{"compound": "B₂PN", "system": "sheet", "method": "GGA-PBEsol", "valence band maximum below the vacuum level [eV]": 4.85}
{"compound": "GaP", "system": "(110) film, thickness ~8 Å, N replacing the outermost P atoms", "method": "HSE", "valence band maximum below the vacuum level [eV]": 5.49}
{"compound": "LiGaSe₂(112̄0) surface", "space_group": "R3m, No. 160", "system": "film thickness 8.1 Å", "method": "GGA-PBEsol", "valence band maximum below the vacuum level [eV]": 5.77}
{"compound": "GaSb", "system": "(110) film, thickness ~11 Å, As replacing the outermost Sb atoms", "method": "PBE+D3(BJ)", "valence band maximum below the vacuum level [eV]": 4.63}
{"compound": "Al2Se3", "space_group": "Cc", "system": "(010) surface, 10.0 Å film", "method": "GGA-PBEsol", "valence band maximum below the vacuum level [eV]": 5.89}
{"compound": "Cd₂Hg₂SeTe₃(112̄0) surface", "space_group": "P3m1, No. 156", "system": "film thickness 4.5 Å", "method": "AM05", "valence band maximum below the vacuum level [eV]": 5.38}
{"compound": "ilmenite-type MgSiO₃(112̄0) surface", "system": "film thickness 4.7 Å", "method": "r²SCAN", "valence band maximum below the vacuum level [eV]": 6.95}
{"compound": "KBiS₂(112̄0) surface", "space_group": "R3̄m, No. 166", "system": "film thickness 12.3 Å", "method": "DFT-LDA", "valence band maximum below the vacuum level [eV]": 4.66}